Simulation summary

According to r²SCAN ΔSCF, a Zn atom (neighbours O at 1.83, 1.88 and 1.97 Å; nearest metal Zn at 2.80 Å; 2.24 Å from the defect) at interstitial H (charge +1; as a hydroxyl; nearest metals Zn at 2.2 Å, Ga at 2.4 Å, Zn at 2.6 Å, Zn at 2.7 Å and In at 2.7 Å) in amorphous InGaZnO4 generated with a cooling rate of 270 K/ps (remark: not checked against measurements; a learned potential made the glass; without the cell's charged background, about 0.2 eV higher per unit of positive charge) has a core-level Zn 2p binding-energy shift (relative to its element's mean in the defect-free film) of 1.13 eV.
According to r²SCAN-D4/SMD//B3LYP-D4, B–O hydrolysis assisted by H3PO4(aq) in borosilicate glass modeled as the B(OH)F–OSi(OH)3 cluster (3 extra explicit H2O, [etchant] = 1 M, associative pathway) (remark: this method missed its lab check; in ωB97M-V/SMD it lies below a neighboring minimum, so is no barrier from that side) has a Gibbs energy of the second transition state relative to the separated reactants (H transfer, 25 °C) of -4.9 kJ/mol.
At the DLPNO-CCSD(T)/CBS//B3LYP-D4 plus ωB97M-V/SMD solvation level, Si-Si bond cleavage in SiH2F-SiH3 (a cluster model of silicon) by F⁻ in aqueous solution (3 extra explicit H2O, [etchant] = 1 M, associative pathway) (remark: this method missed its lab check; the change with temperature is unreliable; rough, as its top isn't a saddle) shows a log10 of the Eyring rate per bond in s⁻¹ (80 °C, 1 mol/L of etchant) of 1.4.
At the DD-PBE0 level, an interstitial N2 molecule in amorphous In-Ga-Zn oxide (In:Ga:Zn = 10:1:1) (at a site beside a void where it rests at charge 0 as an N2 molecule, with N bonded to In at 2.61 Å, In at 2.63 Å, and N bonded to Zn at 2.23 Å, Fermi level at the conduction band minimum, against N2 gas) (remark: a learned potential made the glass; not checked against measurements; without dispersion; one site in one model) shows a formation energy (charge 0) of 1.53 eV.
At the r²SCAN (VASP) level, substitutional Bi on the Si site at the (4,4) quadruple Shockley stacking fault on the (0001) plane in SiC [P63mc, no. 186] (4H, Zhdanov symbol read toward the Si-face, q = +1, referenced to its hexagonal site in bulk on the low-energy side of the polar stacking fault) (remark: not checked against measurements; uncertain by about 0.01 eV from the potential step across the fault) shows a site energy (0.9 Å from the fault's middle towards the anion face, in hexagonal stacking) of 0.126 eV, a site energy (1.6 Å from the fault's middle towards the cation face, in cubic stacking) of 0.200 eV, a site energy (3.5 Å from the fault's middle towards the anion face, in cubic stacking) of 0.145 eV, a site energy (4.1 Å from the fault's middle towards the cation face, in cubic stacking) of 0.195 eV and a site energy (13.5 Å from the fault's middle towards the anion face, in cubic stacking) of 0.085 eV.
According to r²SCAN on r²SCAN+rVV10 geometries, a surface Hf atom (bonded to 7 O, and to O of the adsorbate; 1.8 Å below the adsorbate-free surface's top heavy atom) beside adsorbed atomic O on hydroxylated (-111) surface of monoclinic HfO2 with 2.3 terminal and 2.3 bridging OH groups per nm² (surface coverage 0.76 nm⁻²) has a Bader charge of Hf (ground state) of 2.65 e and a Bader charge of Hf (with the core hole, counting its charge) of 2.79 e.
At the r²SCAN-D4//ωB97X-D3(BJ) level, dissociative ionization of gas-phase YCl2Br by electron impact to give YClBr⁺ + Cl + 2e⁻ (remark: not checked against measurements) shows a thermochemical threshold energy at 0 K of 11.82 eV.
At the DFT (PBEsol) level, S substituting for Al at the Σ3 (112)[1-10] symmetric tilt grain boundary in NiAl with the CsCl structure (1 solute atom per 0.80 nm²) (remark: not checked against measurements) shows a segregation energy from a substitutional site in bulk NiAl (negative if bound) (most stable site) of -0.75 eV.
According to r²SCAN+rVV10, nitrogen-doped polar orthorhombic ZrO2 (space group Pca2_1), N on 3.12% of anion sites, compensating V_O on 1.56% of O sites (Zr32O61N2 supercell, 0% biaxial strain in the (001) film plane) has an effective coordination number of Zr of 6.7, a mean bond length of Zr of 2.146 Å, an effective coordination number of O of 3.4, a mean bond length of O of 2.146 Å, an effective coordination number of N of 3.8 and a mean bond length of N of 2.138 Å.
According to PBE0-D3(BJ), gaseous Cu(nacnac)(SMe2) (nacnac: N,N'-dimethyl-2,4-pentanediiminato) has a shortest Cu-N distance (centre to ligand) of 1.925 Å, a longest Cu-N distance (centre to ligand) of 1.928 Å, a Cu-S distance (centre to ligand) of 2.146 Å, an intrinsic atomic orbital charge on the central Cu of 0.63 e and a Bader charge on the central Cu of 0.56 e.
At the HSE06 ΔSCF on r²SCAN+rVV10 geometries level, a Si atom (in H3OSi; bonded to 2 H and O, and to O of the surface) of the adsorbed product of the step O-SiH2I* + H2O → O-SiH2(OH)* + HI (earlier: SiH2I2 binds at O-H and loses I as HI) on amorphous SiO2 surface with OH at an areal density of 4.1 nm⁻² (surface coverage 0.69 nm⁻²) (remark: not checked against measurements; one small patch, and a learned potential made the glass; the surface is metastable, as it has a lower form; the product may have lower forms) shows a core-level Si 2p3/2 binding-energy shift (relative to Si bonded to 2 H and 2 I in gaseous SiH2I2) of -0.14 eV.
At the HSE06 hybrid DFT level, interstitial H in amorphous In-Ga-Zn oxide (In:Ga:Zn = 5:1:6) (162-atom sample no. 6) (remark: a learned potential made the glass; the activation energy is too high, to judge by measurements) shows a long-range migration barrier from the deepest site (charge +1) of 1.22 eV.
At the rev-vdW-DF2 level, an ordered monolayer of the alcohol C12H26O (R-OH → RO* + H*, R = dodecyl, H* on a surface anion) on bare monoclinic ZrO2(-111) substrate (4.51 molecules/nm², 2 per cell) (remark: this kind of calculation missed its lab check; protons moved, so the layer isn't quite the equation's product) shows a monolayer thickness (from the uncoated surface's top atom to the molecules', not counting H) of 12.5 Å.
According to DFT (PBEsol), Ru3 cluster on Rh(111) (energetically preferred flat adsorption geometry) (remark: its magnetic state differs between methods) has a shortest Ru-Ru distance within the cluster of 2.43 Å, a shortest distance to a surface Rh atom of 2.48 Å, a net Bader charge on the cluster of 0.39 e, a net Hirshfeld spin moment on the cluster of 0.0 μB and an adhesion energy against the free cluster frozen in this shape (positive if bound) of 9.74 eV.
According to ωB97M-V//ωB97X-D3(BJ), gas-phase cleavage of the parent ion BH2(NCO)⁺ into the fragment ion BH(NCO)⁺ and atomic H (remark: not checked against measurements) has a dissociation energy at 0 K of 0.65 eV.
According to rev-vdW-DF2, cyclo[CH(SiH)CHCHCHCH]/CoSi2(111) adsorption system (Si-terminated surface) has a shortest bond from adsorbate Si to surface Co of 2.25 Å, a shortest bond from adsorbate Si to surface Si of 2.39 Å, a Si-H bond length within the adsorbate of 1.50 Å, a Si-C bond length within the adsorbate of 1.95 Å and a longest C-C bond length within the adsorbate of 1.49 Å.
At the r²SCAN+rVV10 level, a gain peak (mostly the rock of CH3 bonded to C) in the infrared difference spectrum (after less before, reacting groups only, field normal to the surface, 20 cm-1 line width) of the step AsH2C(CH3)3(g) → AsHC(CH3)3* + H* (at two bonded surface atoms (bare Al and bare As)) on clean AlAs(110) (1.4 nm² cell) (remark: not checked against measurements; the product may have lower forms) shows an infrared intensity gained (per cell, as that of one line of the same height) of 18 km/mol.
According to RPBE on rescaled r²SCAN geometries, a freestanding NW (wire axis ∥ [100], D = 0.48 nm) of PtAl [P213, no. 198] (6 atoms per unit cell, composition Al3Pt3) (remark: this method missed its lab check on elements' work functions; partly reconstructed from the ideal cut) has a work function of 4.38 eV.
At the scalar-relativistic r²SCAN level, a free pair of neutral lithium and rhenium atoms (lowest unrestricted SCF solution located) shows a net number of unpaired spins (1.1 Å apart) of 2, a net number of unpaired spins (1.2 Å apart) of 2, a net number of unpaired spins (1.3 Å apart) of 2, a net number of unpaired spins (1.6 Å apart) of 4, a net number of unpaired spins (1.8 Å apart) of 4 and a net number of unpaired spins (2 Å apart) of 4.
According to rev-vdW-DF2//r²SCAN+rVV10, the reaction NH2* + BuSH → SBu* + NH3 (BuSH = butanethiol) on Si(100)-(2×1), with one NH2 and one H on each dimer, and every NH2 on the same side of the row (1.18 nm² cell) (remark: r2SCAN+rVV10 missed its lab check on barriers) has an activation barrier (from the adsorbed state) of 0.43 eV and a transition-state energy (relative to the separated reactants) of -0.10 eV.
At the DFT (PBEsol) level, m-phase HfO2 (P21/c) containing gadolinium at 3.12% and niobium at 3.12% of all cations (fully relaxed, single Hf30GdNbO64 SQS) shows a mean static permittivity (at fixed strain) of 18.8, a lowest principal static permittivity (at fixed strain) of 15.3, a middle principal static permittivity (at fixed strain) of 19.5 and a highest principal static permittivity (at fixed strain) of 21.6.
At the r²SCAN+rVV10 level, a 4-atom In cluster on hydroxylated α-Al2O3(0001), with 15.3 bridging OH per nm² (unreacted with the surface) (remark: this method missed its lab check) shows an energy of the heaped or upright form less the flat-lying form of 0.46 eV.
According to a collision-limit estimate on r²SCAN-D4//PBE0-D3(BJ) with Lindemann falloff, the gas-phase reaction AlH2(MeCp) → AlH2 + MeCp (remark: not checked against measurements) has a log10 of an upper bound on the rate constant in s⁻¹ (300 °C, in 100 Pa of N2) of -9.7.
At the HSE06 hybrid DFT level, O_i in a-In-Ga-O (In:Ga = 1:5) (at a site where it rests at charge 0 as a peroxide ion, with O bonded to Ga at 1.96 Å, Ga at 1.98 Å, and O bonded to In at 2.06 Å, In at 2.26 Å) (remark: a learned potential made the glass; not checked against measurements, and a related check on crystals missed; a single hole may be bound too weakly; one site in one model) shows an effective correlation energy U of -0.84 eV.